Calculated properties

Formula; Case; Functional; Remark; Result
the gas-phase dissociative ionization e⁻ + SbH2F → SbHF + H⁺ + 2 e⁻; -; B2GP-PLYP-D3(BJ)//ωB97X-D3(BJ); not checked against measurements; minimum energy thermochemically required for the reaction at 0 K 16.23 eV
amorphous In-Ga-Zn oxide (In:Ga:Zn = 1:2:1); O atom (neighbours Zn at 1.89 Å (which has 4 O), Ga at 1.90 Å (5 O), In at 2.26 Å (6 O), In at 2.29 Å (6 O)), defect-free, quenched sample 2, rearranged to a lower form, 1 eV broadening, energy scale calibrated to ZnO's measured peak; r2SCAN with a full core hole; "not checked against measurements; a learned potential made the glass"; "O K-edge XANES peak height (absolute cross section, peak 1 of 4) 1.00 Mb; peak absorption cross section at the oxygen K edge (2nd peak out of 4) 0.70 Mb; O K-edge absorption cross section at the 3rd of 4 peaks 0.64 Mb; O K-edge absorption cross section at the 4th of 4 peaks 0.48 Mb"
tetragonal (P42/nmc) ZrO2 with Ga on 6.25% of the cation sites and compensating vacancies on 1.56% of the O sites; clamped to the polar phase's (001) plane at -1% biaxial strain, in its own lowest orientation, one quasi-random Zr30Ga2O63 cell; DFT-r2SCAN; the same calculation in r2SCAN+rVV10 missed its lab check; "direction-averaged clamped-strain static permittivity 42.0; strain-clamped static relative permittivity normal to the film, fourfold axis perpendicular to the film normal 56.0; ε_min^S (static, smallest principal value) 18.8; intermediate principal value of the clamped static dielectric tensor 51.1; greatest principal value of the static relative permittivity tensor at zero strain change 56.2"
F⁻-induced Ge–Sn bond scission in the GeSn model cluster GeF3-SnH3 in water; extra explicit waters: 3, etchant: 1 M, mechanism: associative; ωB97M-V/C-PCM//B3LYP-D4; "this method missed its lab check; no saddle was found, so a constrained structure stands in for it; in ωB97M-V/SMD it lies below a neighboring minimum, so is no barrier from that side"; ΔG_TS1 relative to the sum of the isolated reactants (Ge–F bond making, T = 25 °C) 29.2 kJ/mol